First-principles data

Compound	Symmetry	Case	Functional	Remark	Result
CuAu	#51	Au-site Pd, site fraction 1/16	r²SCAN+SOC	-	density of electronic states g(E) within roughly 0.4 eV on either side of the Fermi level 0.273 states/eV per atom
Ge7Si3C4	#8	neutral missing C atom (site 3 of 4), simulation box of 42 atoms	GFN1-xTB (tight binding)	-	density of electronic states g(E) within roughly 0.4 eV on either side of the Fermi level 0.244 states/eV per atom
Y4ZnN3	P63/mmc	neutral N interstitial, 48-atom cell	hybrid DFT (HSE06)	-	density of electronic states g(E) within roughly 0.4 eV on either side of the Fermi level 0.276 states/eV per atom
BiPd6Ta	#123	neutral missing Ta atom, simulation box of 32 atoms	r²SCAN+SOC	-	density of electronic states g(E) within roughly 0.4 eV on either side of the Fermi level 0.418 states/eV per atom
Cr3Mo5N8	#156	N-site S (site 7 of 8), dopant: S, 12.5%	DFT-LDA	-	density of electronic states g(E) within roughly 0.4 eV on either side of the Fermi level 0.617 states/eV per atom
MgZr6N	P-1	Ti substituting for Zr (14-fold site), 1 in 18	HSE03+SOC	-	density of electronic states g(E) within roughly 0.4 eV on either side of the Fermi level 0.745 states/eV per atom
RuPtAl4	R-3m	Si substituting for Al (4-fold site), 1 in 16	HSE03	-	density of electronic states g(E) within roughly 0.4 eV on either side of the Fermi level 0.360 states/eV per atom
Zr5Sn3S	P63/mcm	neutral Zr vacancy (8-fold site), 36-atom cell	r²SCAN+SOC	-	density of electronic states g(E) within roughly 0.4 eV on either side of the Fermi level 0.547 states/eV per atom
Sc2Ni2Si	Immm	Ga substituting for Si, 16.7% Ga	DFT (r2SCAN)	-	density of electronic states g(E) within roughly 0.4 eV on either side of the Fermi level 0.690 states/eV per atom
In3NiPt2La3	#157	-	SOGGA	doubtful: the average over energy may be far from the value at the Fermi level itself, and can even change the other way	density of electronic states g(E) within roughly 0.4 eV on either side of the Fermi level 0.680 states/eV per atom
Sn3Cu10Li2Y6Ge9	#1	short dopant–dopant distance	r²SCAN+D3(BJ)-ATM	-	density of electronic states g(E) within roughly 0.4 eV on either side of the Fermi level 0.303 states/eV per atom; pairwise interaction energy ΔE_int (positive = repulsive) -0.077 eV
Ag6InSb	P4/mmm	-	r²SCAN+D3(BJ)-ATM	-	density of electronic states g(E) within roughly 0.4 eV on either side of the Fermi level 0.255 states/eV per atom